{"formula": "hexagonal titanium diboride", "sg": "P6/mmm, hexagonal", "case": "Fe in solid solution, chemical potentials bounded by the elemental phases or spontaneous vacancy formation, competing compounds not considered", "xc": "optB86b-vdW on r²SCAN geometries", "remark": "not checked against measurements; may not be converged with the cell's size; this route is in doubt", "equilibrium interstitial diffusion activation energy Q in the Ti-rich limit, measured from its lowest-energy site [eV]": 4.46, "equilibrium interstitial diffusion activation energy Q in the B-rich limit, measured from its lowest-energy site [eV]": 7.16}
{"formula": "asymmetric 48.9° grain boundary (1 -4 0)/(-10 -2 7) (Σ51) in fluorite PtAl2", "xc": "r²SCAN", "V_exc per unit area [Å]": -0.08, "nearest-neighbor Al-Al distance (shortest) [Å]": 2.61, "closest Al-Pt approach [Å]": 2.41, "nearest-neighbor Pt-Pt distance (shortest) [Å]": 2.78}
{"formula": "amorphous InGaZnO_x (In/Ga/Zn molar ratio 3/2/1)", "case": "Ga atom (bonded to 4 O at 1.84 to 1.91 Å), quenched, defect-free, sample ID 6", "xc": "HSE06 on r²SCAN geometries", "remark": "such values missed their lab check; a learned potential made the glass", "gallium-71 quadrupolar coupling C_Q [MHz]": 19.7}
{"formula": "monoclinic HfO2", "sg": "P21/c", "case": "Ta on Hf's site next to interstitial H, charge +1, spin 1/2, about C1 symmetry, nucleus: Hf with 7 O at 2.04 to 2.24 Å, 3.37 Å from the atom with the most spin", "xc": "DD-PBE0 on HSE06 geometries", "remark": "hardly checked against measurements for such a metal; this charge is never the stable one; the isotropic part lacks core polarization", "isotropic hyperfine coupling constant of ¹⁷⁷Hf [MHz]": 23.7, "axial part (A∥ − A_iso)/2 of the ¹⁷⁷Hf hyperfine tensor [MHz]": -0.52}
{"formula": "homogeneous gas-phase protolytic reaction between SiCl(NH2)3 and NH3 producing Si(NH2)4 and HCl", "xc": "transition-state theory with Eckart tunneling on ωB97M-V//ωB97X-D3(BJ)", "remark": "this method missed its lab check on rates", "common logarithm of the limiting high-pressure reaction probability per collision at 100 °C": -8.9, "common logarithm of the limiting high-pressure reaction probability per collision at 200 °C": -8.1, "common logarithm of the limiting high-pressure reaction probability per collision at 300 °C": -7.6, "common logarithm of the limiting high-pressure reaction probability per collision at 400 °C": -7.2}
{"formula": "silicon", "case": "Zn_Si-Cr_i pair, charge -1, spin 5/2, about C3v symmetry, nucleus: Zn with 4 Si at 2.28 to 2.45 Å and 1 Cr at 2.48 Å, part of the defect, 2.48 Å from the atom with the most spin", "xc": "HSE", "zinc-67 nuclear quadrupole coupling constant (NQCC) [MHz]": -24.7, "nuclear quadrupole coupling asymmetry η": 0.00, "spin-up minus spin-down electron count in the atom's Voronoi cell [electrons]": 0.047, "s-projected spin magnetization within the atom's PAW sphere [electrons]": -0.002, "p-projected spin magnetization within the atom's PAW sphere [electrons]": 0.009, "atomic d spin population ρd (PAW sphere) [electrons]": 0.006}
{"formula": "TiSi2(001) (Strukturbericht C54, clean surface)", "case": "surface Ti atom (bonded to 7 Si, and to O of the adsorbate; 0.1 Å above the adsorbate-free surface's top heavy atom) beside intact adsorbed SiMe3(OMe), adsorbed at an areal density of 0.64/nm²", "xc": "r²SCAN+rVV10", "remark": "the thin slab distorts; the surface is metastable, as it has a lower form; at best metastable, as a reacted form is lower; a bond of the surface opens", "min. Ti-Si bond distance [Å]": 2.55, "longest Ti–Si bond [Å]": 2.97, "Ti–O bond length to the adsorbate [Å]": 2.16}
{"formula": "interstitial O near the interface of amorphous SiO2 on amorphous InGaZnO4", "case": "4.7 Å into the amorphous InGaZnO4 from interface 1, bonded to 1 In + 1 O + 1 Zn at charge +2, bonded to 1 Ga + 1 In + 1 Zn at charge -2, Fermi level at the VBM of amorphous InGaZnO4, against O2 molecules", "xc": "r²SCAN", "remark": "one site in one model; not converged with the cell's size; not checked against measurements", "formation energy of the defect with charge q = +2 [eV]": 0.55, "formation energy of the defect with charge q = -1 [eV]": 2.16, "formation energy of the defect with charge q = -2 [eV]": 2.71}
{"formula": "bare Ta(110)", "case": "ordered monolayer of the amine C6H7N (R-NH2 → RNH2*, R = phenyl), 4.35 molecules per nm², 2 per cell", "xc": "rev-vdW-DF2", "remark": "not checked against measurements; not every molecule is bonded to the surface; a ring has leant over, and binds through its carbons", "reaction energy per molecule relative to the uncoated surface and gas-phase molecules (negative = favorable) [eV]": -1.69, "monolayer formation energy per unit area from the uncoated surface and the gas (negative if favourable) [eV/nm²]": -7.3}
{"formula": "beta-gallium oxide", "case": "P_O, on the O site with 4 Ga neighbours at a mean 2.01 Å, and after taking an electron on the O site with 3 Ga neighbours at a mean 1.87 Å, net spin 0 μB at charge +7 and 1 μB at charge +6", "xc": "DD-r²SCAN", "remark": "it has rearranged away from the named sites; the same atoms are lower as another defect; one charge is never the lowest (negative U); an unsure charge correction", "E(+6/+7) - E_VBM [eV]": 2.34, "E_CBM - E(+6/+7) [eV]": 3.21}
{"formula": "TS2 for cleavage of the Si–N bond of Si(NH2)3–NH2 (silicon nitride cluster model) by aqueous HF", "case": "no further explicit waters, etchant at 1 mol/L, associative path; at this point: Si-N breaks", "xc": "ωB97M-V/SMD//B3LYP-D4", "Wiberg bond index of the Si–N bond to the leaving group": 0.12, "intrinsic atomic orbital (IAO) charge on the Si center [e]": 1.83, "leaving N atom charge (IAO) [e]": -0.85}
{"formula": "diffusive transport of thorium along the Σ3[1-10](111) symmetric tilt GB in iridium (fcc)", "xc": "RPBE", "remark": "the same calculation in r2SCAN missed its lab check", "ΔE_seg (reference: most stable solute site in bulk Ir, negative = segregation favored) [eV]": -0.18}